[transition-state theory on ωB97M-V//r²SCAN+rVV10] SiO2(101) (α-cristobalite) with 4.9 F nm⁻², etch step (*O)2SiF2 + F(g) → (*O)SiF3 + *O• (F• breaking the Si-O back bond, from the Si side; once the site has reacted with 1 HF), 1.63 nm² cell (remark: r2SCAN+rVV10 missed its lab check on barriers; a barrierless path may exist; semilocal DFT tends to lower or remove radicals' barriers): lg(k/s⁻¹) at 25 °C, reactant already adsorbed = 9.5
[transition-state theory on HSE06-D3(BJ)//r²SCAN+rVV10] H-terminated Si(001)-(2×1) stepped surface whose SB step edges are rebonded, reaction Ge2H6(g) + H* → GeH3* + GeH4(g) (exchange with a surface group; the molecule's Ge atom gives one of its own H atoms to the leaving group, and takes the surface's) at a surface Si atom that is rebonded to a step, 4.73 nm² cell (remark: not checked against measurements): common logarithm of the rate constant in s⁻¹ for the adsorbed reactant to cross the barrier at 800 °C = 6.2, common logarithm of the rate constant in s⁻¹ for the adsorbed reactant to cross the barrier at 1000 °C = 7.4
[transition-state theory on rev-vdW-DF2//r²SCAN+rVV10] one-SH-one-H-per-dimer Ge(100)-(2×1) with all SH on the same side of the row, etch step (*Ge)2(*GeH)Ge(SH) + HF(g) + H2O(g) → (*Ge)2(*GeH)GeF + H2O(g) + H2S(g) (HF replacing SH, with H2O as the proton's relay), at a site where one Ge atom starts bonded to S at 2.26, Ge at 2.45, Ge at 2.46, Ge at 2.50 Å, 1.28 nm² cell (remark: r2SCAN+rVV10 missed its lab check on barriers; the products lie above the transition state): lg(k/s⁻¹) at 25 °C, reactant already adsorbed = -3.6, lg(k/s⁻¹) at 250 °C, reactant already adsorbed = 2.9, lg(k/s⁻¹) at 600 °C, reactant already adsorbed = 6.3
[transition-state theory on rev-vdW-DF2//r²SCAN+rVV10] β-Si3N4(0001) with a mixed termination of 6.0 NH2 nm⁻² and 6.0 NH nm⁻², etch step (*N)2(*NH)Si(OH) + HCl(g) → (*N)2(*NH)SiCl + H2O(g) (HCl replacing OH), 1.50 nm² cell (remark: r2SCAN+rVV10 missed its lab check on barriers; a higher saddle may lie on the way; a proton is already shared or passed in the adsorbed state): log10 of the rate constant in s⁻¹ for passage from the adsorbed state through the TS at 25 °C = -24.6, log10 of the rate constant in s⁻¹ for passage from the adsorbed state through the TS at 250 °C = -8.3, log10 of the rate constant in s⁻¹ for passage from the adsorbed state through the TS at 600 °C = 0.4